{"compound": "PtCu5Zn6(001) surface", "space_group": "No. 71", "system": "17.2 Å film", "method": "DFT (r2SCAN)", "surface energy [J/m^2]": 1.5}
{"compound": "UFe2Si2", "space_group": "I4/mmm", "system": "(100) surface, 3.9 Å film", "method": "DFT (r2SCAN)", "remark": "doubtful", "surface energy [J/m^2]": 1.9}
{"compound": "HfMnIrRh", "space_group": "F-43m", "system": "(110) surface, 8.9 Å film", "method": "DFT (r2SCAN)", "remark": "doubtful: it includes the strain energy of another functional's geometry", "surface energy [J/m^2]": 2.1}
{"compound": "LiGaSi2O6 clinopyroxene(001) surface", "space_group": "No. 15", "system": "9.9 Å film", "method": "hybrid DFT (HSE06)", "surface energy [J/m^2]": 1.4}
{"compound": "CrB-type YSi(001) surface", "system": "5.7 Å film", "method": "DFT-PBEsol", "surface energy [J/m^2]": 1.4}
{"compound": "TaPt(101) surface", "space_group": "No. 123", "system": "9.2 Å film", "method": "DFT (r2SCAN)", "surface energy [J/m^2]": 2.4}
{"compound": "CdSn3Te4", "space_group": "P4/mmm", "system": "(110) surface, 9.3 Å film", "method": "DFT (r2SCAN)", "surface energy [J/m^2]": 0.2}
{"compound": "Ca2Pd6Sb3", "space_group": "P-62m", "system": "(10-10) surface, 13.2 Å film", "method": "PET-OMat-S (machine-learned potential)", "surface energy [J/m^2]": 0.5}
{"compound": "Ru3Co2Ni2", "space_group": "R-3m", "system": "(0001) surface, 14.3 Å film", "method": "DFT (r2SCAN)", "surface energy [J/m^2]": 2.2}
{"compound": "Ga5PAs2Sb2(100) surface", "space_group": "No. 119", "system": "6.2 Å film", "method": "DFT (r2SCAN)", "surface energy [J/m^2]": 0.7}
{"compound": "Ba3Sr2Ca(100) surface", "space_group": "No. 65", "system": "9.9 Å film", "method": "r2SCAN+SOC", "remark": "doubtful: it includes the strain energy of another functional's geometry", "surface energy [J/m^2]": 0.4}
{"compound": "AgCu3(110) surface", "space_group": "No. 123", "system": "7.6 Å film", "method": "HSE12", "remark": "doubtful: it includes the strain energy of another functional's geometry", "surface energy [J/m^2]": 1.1}
{"compound": "NbWGe2Si2(100) surface", "space_group": "No. 12", "system": "12.2 Å film", "method": "optB88-vdW", "remark": "doubtful: it includes the strain energy of another functional's geometry", "surface energy [J/m^2]": 1.6}
{"compound": "Ni3Cu7(010) surface", "space_group": "No. 12", "system": "7.1 Å film", "method": "MS-PBEl", "remark": "doubtful: it includes the strain energy of another functional's geometry", "surface energy [J/m^2]": 1.9}
{"compound": "MgIr2Sn2(11-20) surface", "space_group": "No. 164", "system": "8.9 Å film", "method": "DFT (r2SCAN)", "surface energy [J/m^2]": 1.1}
{"compound": "FeIr2Pd(11-20) surface", "space_group": "No. 166", "system": "8.1 Å film", "method": "DFT-PBEsol", "surface energy [J/m^2]": 2.8}
{"compound": "Au3Ag2(110) surface", "space_group": "No. 139", "system": "6.1 Å film", "method": "hybrid DFT (HSE06)", "remark": "doubtful: it includes the strain energy of another functional's geometry", "surface energy [J/m^2]": 1.0}
{"compound": "RbScS2(11-20) surface", "space_group": "No. 166", "system": "9.5 Å film", "method": "DFT (LDA)", "surface energy [J/m^2]": 0.7}
{"compound": "MgMnAu2(110) surface", "space_group": "No. 123", "system": "6.8 Å film", "method": "BLYP", "remark": "doubtful: it includes the strain energy of another functional's geometry", "surface energy [J/m^2]": 0.8}
{"compound": "RaPo(001) surface", "space_group": "No. 225", "system": "14.6 Å film", "method": "r2SCAN+SOC", "remark": "doubtful: it includes the strain energy of another functional's geometry", "surface energy [J/m^2]": 0.3}
{"compound": "NiBi4(100) surface", "space_group": "No. 125", "system": "9.7 Å film", "method": "SevenNet-0 (machine-learned potential)", "surface energy [J/m^2]": 0.3}
{"compound": "WGe2(101) surface", "space_group": "No. 139", "system": "9.2 Å film", "method": "DFT (r2SCAN)", "surface energy [J/m^2]": 1.5}
{"compound": "HfGaAl(100) surface", "space_group": "No. 129", "system": "5.8 Å film", "method": "PET-MAD-S 1.6 (machine-learned potential)", "surface energy [J/m^2]": 1.8}
{"compound": "La2Ni2Sn(100) surface", "space_group": "No. 127", "system": "7.5 Å film", "method": "HSE12", "remark": "doubtful: it includes the strain energy of another functional's geometry", "surface energy [J/m^2]": 1.1}
{"compound": "Mg2Ni3In", "space_group": "P63/mmc", "system": "(10-10) surface, 8.8 Å film", "method": "HSE12s", "remark": "doubtful: it includes the strain energy of another functional's geometry", "surface energy [J/m^2]": 1.3}
{"compound": "IrNiCuAl(110) surface", "space_group": "No. 216", "system": "6.2 Å film", "method": "DFT (r2SCAN)", "remark": "doubtful: the cell's symmetry or starting geometry may have kept it from a lower structure", "surface energy [J/m^2]": 2.1}
{"compound": "Ni2CuAl(110) surface", "space_group": "No. 47", "system": "4.1 Å film", "method": "WC", "remark": "doubtful: it includes the strain energy of another functional's geometry", "surface energy [J/m^2]": 1.9}
{"compound": "CaRhNiSi2(100) surface", "space_group": "No. 119", "system": "5.9 Å film", "method": "MACE-MPA-0 (machine-learned potential)", "surface energy [J/m^2]": 1.3}
{"compound": "Hf5NbRu6", "space_group": "Immm", "system": "(001) surface, 13.6 Å film", "method": "hybrid DFT (HSE06)", "remark": "doubtful: it includes the strain energy of another functional's geometry", "surface energy [J/m^2]": 2.3}
{"compound": "FrSnAs(10-10) surface", "space_group": "No. 186", "system": "3.7 Å film", "method": "hybrid DFT (HSE06)", "remark": "doubtful: it includes the strain energy of another functional's geometry", "surface energy [J/m^2]": 0.3}
{"compound": "Ta2Co3Cu3(010) surface", "space_group": "No. 8", "system": "7.2 Å film", "method": "EAM (force field)", "surface energy [J/m^2]": 2.0}
{"compound": "Y6GeTe3Se2(010) surface", "space_group": "No. 12", "system": "6.2 Å film", "method": "hybrid DFT (HSE06)", "remark": "doubtful: it includes the strain energy of another functional's geometry", "surface energy [J/m^2]": 0.8}